DFT results

Compound  Symmetry  Case  Functional  Remark  Result
TaB2  P-3m1, #164  Ba-for-Ta substitution (BaTa), site fraction 1/18  r2SCAN  -  unit cell dimension a 3.099 Å; lattice parameter c 3.403 Å; ⟨d⟩ from the doped site to its 12 NNs 2.583 Å; lattice volume change on a per-atom basis 3.466 %
Y4PdAg2Ga  R-3m, #166  Cd-for-Ga substitution (CdGa), site fraction 1/4  HSE06  -  substitutional energy 0.61 eV
LaCoC  P42/mmc, #131  Gd-for-La substitution (GdLa), site fraction 1/8  HSE06  doubtful: it includes the strain energy of another functional's geometry  substitutional energy -3.63 eV
AgBS2  R3c  Sb substituting for S (4-fold site), 1 in 12  r2SCAN  -  unit cell dimension a 15.84 Å; lattice parameter c 7.171 Å; mean shortest interatomic distance from the doping site 2.228 Å; lattice volume change on a per-atom basis 1.972 %